Within PBEsol, NaRuF6 (R-3) (remark: doubtful: it relaxed to a cell whose proportions differ from the given one's by over 8%) is found to have a bulk modulus of 4 GPa.
Sb2CrO2S3 (I4/mmm, tetragonal) was studied in SevenNet-0 (machine-learned potential), where its bulk modulus equals 69 GPa.
Within r2SCAN, Ca2PdPt3 (R-3m, rhombohedral) is found to have a bulk modulus of 137 GPa.
Within PBEsol, YNi4Ga (Cmmm) is found to have a bulk modulus of 158 GPa.
Within HSE06, HfAuGa (F-43m, cubic) is found to have a bulk modulus of 136 GPa.
AuVS2 (R-3m, rhombohedral) was studied in SevenNet-l3i5 (machine-learned potential), where its bulk modulus equals 76 GPa.
LaTi2SnC (P4/mmm, tetragonal) was studied in PET-OMat-S (machine-learned potential), where its bulk modulus equals 92 GPa.
Within PBEsol, CsRbLi4F6 (Cmmm, orthorhombic) is found to have a bulk modulus of 48 GPa.
Within PBEsol, LiLaSe2 (R-3m, rhombohedral) is found to have a bulk modulus of 41 GPa.
Within MACE-MPA-0 (machine-learned potential), Sc4Si3GeO14 (Pm, monoclinic) is found to have a bulk modulus of 111 GPa.
Within PBEsol, BaSrCu2Cr2As4 (C222, orthorhombic) is found to have a bulk modulus of 64 GPa.
Y2NiN2 (I4/mmm) was studied in MACE-MPA-0 (machine-learned potential), where its bulk modulus equals 147 GPa.
Within HISS, Ba4CuAuO4Cl2 (C2/m) is found to have a bulk modulus of 48 GPa.
Within HSE06, Hf3W3Ge2Si (P-62m, hexagonal) is found to have a bulk modulus of 197 GPa.
Within HSE06, MgHfCoGa (F-43m, cubic) (remark: doubtful: a missing or small moment may come from starting with too little spin, or none) is found to have a bulk modulus of 122 GPa.
Sr4ZnO5 (I4/mmm, tetragonal) was studied in MACE-MPA-0 (machine-learned potential), where its bulk modulus equals 82 GPa.
NiSn2 (Fm-3m, cubic) was studied in PBEsol, where its bulk modulus equals 96 GPa.
Within MACE-MPA-0 (machine-learned potential), Lu2Mn3NiGa4 (C222) (remark: not the ground state) is found to have a bulk modulus of 87 GPa.
Ta2V2GeSi (P4mm, tetragonal) was studied in SevenNet-0 (machine-learned potential) (remark: doubtful: the cell is unstable against strain in DFT), where its bulk modulus equals 178 GPa.
Within rVV10, SrPb2O2F2 (C2/m, monoclinic) is found to have a bulk modulus of 33 GPa.
Within MACE-MPA-0+D3(BJ) (machine-learned potential), GaAlTe3 (Cmc21, orthorhombic) is found to have a bulk modulus of 34 GPa.
Within MACE-MPA-0 (machine-learned potential), MgLa3O (Pm-3m) is found to have a bulk modulus of 52 GPa.
Within PBEsol, WZn7 (Fm-3m, cubic) is found to have a bulk modulus of 126 GPa.
Within PET-OMAD-S (machine-learned potential), Y3SnAs4 (Pm-3m, cubic) is found to have a bulk modulus of 75 GPa.
Within PET-OMat-S (machine-learned potential), Co3In2B2 (Cmmm, orthorhombic) is found to have a bulk modulus of 149 GPa.
RbYO2 (R-3m, rhombohedral) was studied in PBEsol, where its bulk modulus equals 87 GPa.
Sc4PAsSb2 (P2/m, monoclinic) was studied in HSE06, where its bulk modulus equals 83 GPa.
Within MACE-MPA-0 (machine-learned potential), WV3C4 (Pmm2, orthorhombic) is found to have a bulk modulus of 352 GPa.
Within rev-vdW-DF2, PdSnSe4 (C2/m, monoclinic) is found to have a bulk modulus of 44 GPa.
Ti3Ni2Zn3 (P-62m, hexagonal) was studied in PBEsol, where its bulk modulus equals 139 GPa.
Within PBEsol, In2B2P3Sb (R3m, rhombohedral) is found to have a bulk modulus of 83 GPa.
Cu3VS2Te2 (Cmm2, orthorhombic) was studied in PET-OMAD-S (machine-learned potential), where its bulk modulus equals 41 GPa.